Calculations on ruthenium hopping between interstitial positions in 3C-SiC (path: the lowest for long-range travel, charge +2) with DFT-PBEsol (remark: a rival form or path lies close; not checked against measurements) yield a minimum eigenvalue of ΔPij = Pij(saddle) − ⟨Pij(ground state)⟩, averaged over orientations, P being the elastic dipole tensor (positive for expansion) of -3.2 eV, an intermediate principal value of the saddle-point elastic dipole tensor relative to the orientation-averaged ground state (positive = expansive) of 3.1 eV and a highest principal value of the activation elastic dipole tensor (saddle point minus orientation-averaged ground state, positive for expansion) of 12.0 eV. Calculations on In migration by the interstitial mechanism in anatase TiO2 [I41/amd] (path: the lowest for long-range travel, charge +3) with DFT-r2SCAN (remark: not checked against measurements) yield a minimum eigenvalue of ΔPij = Pij(saddle) − ⟨Pij(ground state)⟩, averaged over orientations, P being the elastic dipole tensor (positive for expansion) of -19.7 eV, an intermediate principal value of the saddle-point elastic dipole tensor relative to the orientation-averaged ground state (positive = expansive) of -5.4 eV and a highest principal value of the activation elastic dipole tensor (saddle point minus orientation-averaged ground state, positive for expansion) of 1.8 eV. Calculations on ruthenium hopping between interstitial positions in hexagonal La₂O₃ (path: the lowest for long-range travel within one plane, charge +1) with DFT-HSE06 (remark: the supercell may bias an open shell's anisotropy; not checked against measurements) yield a minimum eigenvalue of ΔPij = Pij(saddle) − ⟨Pij(ground state)⟩, averaged over orientations, P being the elastic dipole tensor (positive for expansion) of 5.0 eV, an intermediate principal value of the saddle-point elastic dipole tensor relative to the orientation-averaged ground state (positive = expansive) of 8.2 eV and a highest principal value of the activation elastic dipole tensor (saddle point minus orientation-averaged ground state, positive for expansion) of 18.4 eV. With DFT-PBEsol, we obtain for palladium hopping between interstitial positions in zinc-blende SiGe (an ordered alloy, path: the lowest for long-range travel, charge 0) (remark: not checked against measurements) a minimum eigenvalue of ΔPij = Pij(saddle) − ⟨Pij(ground state)⟩, averaged over orientations, P being the elastic dipole tensor (positive for expansion) of -1.8 eV, an intermediate principal value of the saddle-point elastic dipole tensor relative to the orientation-averaged ground state (positive = expansive) of -0.4 eV and a highest principal value of the activation elastic dipole tensor (saddle point minus orientation-averaged ground state, positive for expansion) of 0.4 eV.